formula	space group	case	method	result
Lu3SbO7	Cmcm	-	r2SCAN+rVV10	average volume per atom 12.5 Å^3/atom
Rh2TaGa	I4/mmm	-	DFT (r2SCAN)	E_f -0.72 eV per atom
Ni7Sc3Si4	C2/m	-	DFT (r2SCAN)	compression modulus 161 GPa
Sn15TiH64	P1	-	rev-vdW-DF2	ρ_calc 2.52 g cm⁻³; E_compound − E_competing phases 288 meV per atom
Mo2O5	I-4	-	DFT (r2SCAN)	average volume per atom 13.1 Å^3/atom
InPt5	Cmmm	interstitial boron (B_{i})	DFT (r2SCAN)	binding energy of a single interstitial B atom 0.54 eV; volume change on inserting one B atom 9.7 Å3; change in total magnetization of the cell upon insertion of one B atom 0.00 μ_B
zircon-type CrLuO4	-	-	r2SCAN+U	modulus of rigidity 55 GPa; E 148 GPa
CuY3SiSe7	P6_3	-	hybrid DFT (HSE06)	calculated electronic band gap 2.38 eV
In2SrBa2O6	I4/mmm	-	HSE06 with spin-orbit coupling	calculated electronic band gap 2.20 eV
Rh3Sr2Ge(0001) slab	R-3m	-	DFT (r2SCAN)	work function 2.17 eV
Ni2CaSi2(001) slab	I4/mmm	nonmagnetic calculation	DFT (r2SCAN)	surface energy γ 1.41 J/m^2
gadolinium bromide tungstate (GdWO4Br)	P-1	-	DFT (r2SCAN)	ρ_calc 6.29 g cm⁻³; E_compound − E_competing phases -14 meV per atom; cohesive energy 6.24 eV per atom